Within HSE06, monoclinic Lu2O2(O2) in C2/m is found to have an E_f of -3.0 eV atom⁻¹. Within r²SCAN, Y2Pt5Ge3 in Ibam is found to have an E_f of -0.9 eV atom⁻¹. K2Hg6Sn in P-3m1 was studied in r2SCAN+rVV10, where its E_f equals -0.2 eV atom⁻¹. tetragonal MnCu4 in I4/m was studied in r²SCAN, where its E_f equals 0.0 eV atom⁻¹. Within r2SCANh, monoclinic Mg16In7SbP8N32 in Cm is found to have an E_f of -0.8 eV atom⁻¹. monoclinic FeIr5 in C2/m was studied in r²SCAN, where its E_f equals -0.1 eV atom⁻¹. Within r2SCANh, monoclinic NaCu7Ga8O16 in C2/m is found to have an E_f of -1.6 eV atom⁻¹. Within r2SCAN+rVV10, hexagonal InSiTe3 in P63/mcm is found to have an E_f of -0.3 eV atom⁻¹. Within r2SCAN+rVV10, triclinic BiZrO4 in P-1 is found to have an E_f of -2.4 eV atom⁻¹. Within HSE06+D3, tetragonal Ga4SnBi2Te in I-42m is found to have an E_f of -0.1 eV atom⁻¹. tetragonal Ba2Zn in I4/mmm was studied in vdW-DF3-opt2, where its E_f equals -0.2 eV atom⁻¹. Within HSE06, orthorhombic SrLa3MgAlO8 in Amm2 is found to have an E_f of -3.3 eV atom⁻¹. Within r2SCAN+rVV10, orthorhombic CsCaBr3 in Pnma is found to have an E_f of -2.2 eV atom⁻¹. Within HSEsol, monoclinic Cs12Hg12GaSb11Se36 in Cm is found to have an E_f of -0.6 eV atom⁻¹. tetragonal Sr2ZnMoO6 in I4/m was studied in r²SCAN, where its E_f equals -2.6 eV atom⁻¹. triclinic Ag4TeSe5 in P-1 was studied in r²SCAN, where its E_f equals 0.0 eV atom⁻¹. Within r2SCANh, cubic In26RhN27 in F-43m is found to have an E_f of 0.0 eV atom⁻¹. tetragonal YPt5As in P4/mmm was studied in r²SCAN, where its E_f equals -0.8 eV atom⁻¹. Within r2SCAN+rVV10, tetragonal Ag3Hg2In3Se8 in P-4 is found to have an E_f of -0.4 eV atom⁻¹. Within r2SCANh, Pb16ThTi7O32 in Cm is found to have an E_f of -2.1 eV atom⁻¹. rhombohedral Cu3Al2 in R-3m was studied in r²SCAN, where its E_f equals -0.2 eV atom⁻¹. When Cu3Al2 (phase not stated) is measured, the formation enthalpy is -26.2 kcal/mol (298 K). Within r2SCANh, monoclinic Sr8CrHf7N16 in C2/m is found to have an E_f of -1.4 eV atom⁻¹. tetragonal TiCuAl2 in P4/mmm was studied in r²SCAN, where its E_f equals -0.4 eV atom⁻¹. rhombohedral MgCdO2 in R-3m was studied in r2SCANh, where its E_f equals -2.1 eV atom⁻¹. rhombohedral Ti2Ta2C3 in R-3m was studied in r²SCAN, where its E_f equals -0.9 eV atom⁻¹. clinopyroxene-type LiVO3 was studied in r2SCAN+rVV10, where its E_f equals -2.6 eV atom⁻¹. tetragonal Y4AlSe2 in I4/mmm was studied in r²SCAN, where its E_f equals -1.2 eV atom⁻¹. Mg4TeSe3 in Pmn21 was studied in r2SCAN+rVV10, where its E_f equals -1.3 eV atom⁻¹. orthorhombic La32Ni24Rh8H in Fmm2 (ISPIN = 1) was studied in r²SCAN, where its E_f equals -0.4 eV atom⁻¹. A-type Y2O3 in P-3m1 was studied in r²SCAN, where its E_f equals -3.8 eV atom⁻¹. In experiments on Y2O3 (C), the formation enthalpy is -3.9494 eV/atom (298 K). Within HSE06, tetragonal Cu2InAlSe4 in I-4 is found to have an E_f of -0.7 eV atom⁻¹. rhombohedral Bi2SnS4 in R-3m was studied in r2SCAN+rVV10, where its E_f equals -0.4 eV atom⁻¹.